| compound | space group | case | method | remark | result |
|---|---|---|---|---|---|
| reaction Ni(iPr-amd)2* → Ni(CH3CH(CH3)NC(CH3)NC(CH3)CH3)(iPr-amd)* + H* on Al/Ni-terminated NiAl(110) precovered with 8.5 H per nm² | - | 1.64 nm² cell, iPr-amd: N,N'-diisopropylacetamidinate | rev-vdW-DF2 | the barrier may be far too high, as the path may not begin at the reactant's lowest pose; the surface itself rearranges | transition-state C–H bond length for the bond being broken 1.69 Å; transition-state imaginary-mode wavenumber with immobile slab atoms, sign dropped 618 cm-1; net charge on the adsorbate at the saddle point (Bader partitioning) -0.96 e; zero-point energy correction to the forward activation energy -0.18 eV |
| h-BN | P63/mmc | N on B's site next to a vacancy of B, at the measured lattice, charge -2, spin 1/2, about C1 symmetry, nucleus: N with 3 B at 1.43 to 1.46 Å, 2.85 Å from the atom with the most spin | HSE06 | - | isotropic part of the nitrogen-14 hyperfine tensor 0.73 MHz; ¹⁴N anisotropic hyperfine constant b (A∥ = a + 2b) 1.69 MHz; e²Qq/h (¹⁴N) 0.22 MHz; η 0.84; Voronoi spin population of the atom 0.031 electrons; local s-channel spin population (PAW-sphere projection) 0.001 electrons |
| pre-reaction adduct of MoOCl₄ and CH₃C(O)OH on the gas-phase protolysis path yielding MoO(CH₃C(O)O)Cl₃ + HCl | - | spin multiplicity 1 | PBE0-D3(BJ)//ωB97X-D3(BJ) | not checked against measurements | relative enthalpy at 298 K (vs. separated reactants) -67.0 kJ mol⁻¹ |
| RhSi (rhodium silicide) | #198 | vacancy–C defect pair (V_Rh–Cᵢ), in a hole beside the vacant site | RPBE | not checked against measurements | relative formation energy of C (most stable site = 0) under extreme Rh-rich conditions, at which a native defect forms at no energy cost 2.32 eV; relative formation energy of C (most stable site = 0) under extreme Si-rich conditions, at which a native defect forms at no energy cost 0.00 eV; formation energy relative to the most stable C site, at the midpoint of the chemical potential range 0.58 eV |
| hydrogen-passivated Si₀.₅Ge₀.₅(100)-2×1 surface with a single H bonded to every dimer atom | - | etch step (*Ge)2(*SiH)Ge(OH) + H2O(g) + H2O(g) → (*Ge)(*SiH)Ge(OH)2 + *GeH + H2O(g) (H2O breaking the Ge-Ge back bond, with a second H2O as the proton's relay), 1.22 nm² supercell | r2SCAN+rVV10 | one random arrangement of the alloy | TS imag. freq. (lower limit) 907 cm-1 |
| Ir(acac)(CO)2 adsorbed on Ir(211) precovered with 7.7 CO per nm² | - | 1.82 nm² cell, acac: acetylacetonate | r2SCAN+rVV10//rev-vdW-DF2 | the same calculation in rev-vdW-DF2 missed its lab check on clean surfaces; an adsorbed state may be short-lived; it may split as it lands | ΔE_ads (negative for stable adsorption) -2.75 eV; ΔE_ads relative to the clean surface (positive = weaker adsorption) 2.35 eV |
| wurtzite aluminum nitride | #186 | Sc–Ge defect pair (Sc_Al–Ge_Al), minimum-energy configuration at every charge state | DD-r2SCAN | its two charges lie on unlike sites or axes; not checked against measurements | trap level E_t − E_v (+1/−1) 5.21 eV; pressure coefficient of the energy separation from the VBM up to the (+1/-1) level 22 meV/GPa; d[E_C − ε(+1/-1)]/dP 22 meV/GPa |
| selenium-doped 4H-SiC (P6_3mc) containing 3.0×10²¹ cm⁻³ of substitutional Se_C (6.25% of that sublattice) | - | ordered neutral h-site dopants, 4 Si neighbors, undoped-host lattice (r2SCAN), site sym. 3m, w/o SOC | r²SCAN | not checked against measurements; the structure may be peculiar to so small a cell; another form is close in energy, and other methods may prefer it | computed gap between occupied and unoccupied bands of the doped supercell at the sampled k-points 0.525 eV |